DFT results

compound & case & method & remark & result \\
\hline
one V atom on free-standing monolayer 1T-PtSe2 with one Se vacancy in the upper face & where it lands from above & r²SCAN+rVV10 & this method missed its lab check & height above the sheet's mid-plane 1.03 Å \\
one W atom on free-standing monolayer h-BN with a 21.8° tilt boundary of pentagons and heptagons, with B-B bonds & where it lands from below & r²SCAN+rVV10 & this method missed its lab check & height above the sheet's mid-plane -2.24 Å \\
1H-NbS$_{2}$ monolayer, free-standing, with one top-side S point vacancy and one Fe atom & adsorbed from above & rev-vdW-DF2 & the same calculation in r2SCAN+rVV10 missed its lab check & height above the sheet's mid-plane 1.81 Å \\
one C atom on a free-standing trigonal prismatic (1H) WS$_{2}$ monolayer with one top-plane S atom removed & where it lands from above & r²SCAN+rVV10 & - & height above the sheet's mid-plane 0.87 Å; Bader charge of C -0.98 e; magnetic moment in the PAW sphere of C 0.00 μB; shortest distance from the guest C to the sheet's W 2.02 Å; largest displacement of an atom of the sheet 0.06 Å; net spin moment 0.00 μB \\
one manganese atom on free-standing monolayer 1H-WSe$_{2}$ with one tungsten vacancy & at its most stable site & r²SCAN+rVV10 & - & height above the sheet's mid-plane 0.00 Å; Bader charge of Mn 0.93 e; Hirshfeld moment of Mn 2.28 μB; net spin moment 1 μB; shortest Mn-Se distance 2.42 Å \\
one Mn atom on a free-standing h-BN sheet, one layer thick, with a 21.8° grain boundary built from 5-7 dislocation cores with B-B bonds & adsorbed from below & r²SCAN+rVV10 & this method missed its lab check & height above the sheet's mid-plane -1.88 Å \\
single Sn atom on freestanding monolayer 1H-MoSe$_{2}$ with one Mo and three adjacent Se atoms removed from the upper face & at the highest point of the minimum-energy path through the sheet & r²SCAN+rVV10 & the top is a crossing of two electronic states & height above the sheet's mid-plane -1.20 Å; Bader charge of Sn 0.66 e; Hirshfeld moment of Sn 0.02 μB; net spin moment 0 μB; shortest Sn-Se distance 2.59 Å; shortest Sn-Mo distance 2.67 Å \\
one Mg atom on free-standing monolayer h-BN with a 21.8° tilt boundary of pentagons and heptagons, with N-N bonds & where it lands from below & r²SCAN+rVV10 & this method missed its lab check & height above the sheet's mid-plane -1.58 Å \\
one Al atom on a free-standing h-BN sheet, one layer thick, with a 21.8° grain boundary built from 5-7 dislocation cores with B-B bonds & adsorbed from above & r²SCAN+rVV10 & this method missed its lab check & height above the sheet's mid-plane 2.24 Å \\
W adatom on free-standing 1L 1H-MoS$_{2}$ with one top-face S atom exchanged for O & at its most stable site & r²SCAN+rVV10 & the atom pulls one of the sheet's from its place; a lower state that displaces an atom of the sheet isn't counted & height above the sheet's mid-plane -1.56 Å; Bader charge of W 1.14 e; Hirshfeld moment of W 0.00 μB; net spin moment 0 μB; shortest W-Mo distance 2.23 Å; shortest W-S distance 2.27 Å \\
one Ir atom on free-standing single-layer trigonal-prismatic (1H) MoS$_{2}$ with one top-face S vacancy, at 4% biaxial tensile strain & adsorbed from above & r²SCAN+rVV10 & this method missed its lab check & height above the sheet's mid-plane 1.60 Å \\
1H-WSe$_{2}$ monolayer, free-standing, with one top-side Se point vacancy and one Cr atom & adsorbed from below & r²SCAN+rVV10 & this method missed its lab check & height above the sheet's mid-plane -3.25 Å \\
single Pd atom on S-deficient freestanding monolayer 1T-ZrS$_{2}$, one S atom removed from the top surface & adsorbed from above & r²SCAN+rVV10 & this method missed its lab check & height above the sheet's mid-plane 1.56 Å \\
Pd/GaS monolayer with one upper-face S monovacancy (one Pd atom, no substrate) & adsorbed from below & r²SCAN+rVV10 & this method missed its lab check & height above the sheet's mid-plane -3.04 Å \\
one Ni atom on free-standing monolayer 1T-HfSe2 with one Se vacancy in the upper face & at the transition state for passing through & r²SCAN+rVV10 & - & height above the sheet's mid-plane 0.51 Å; Bader charge of Ni -0.42 e; shortest Ni-Hf distance 2.52 Å; deformation energy of the sheet 0.24 eV \\
one Nb atom on free-standing monolayer 1T-PtSe2 with one Se vacancy in the upper face & at the transition state for passing through & r²SCAN+rVV10 & - & height above the sheet's mid-plane -2.11 Å; Bader charge of Nb 1.23 e; Hirshfeld moment of Nb 1.65 μB; net spin moment 5 μB; shortest Nb-Se distance 2.39 Å; shortest Nb-Pt distance 2.90 Å \\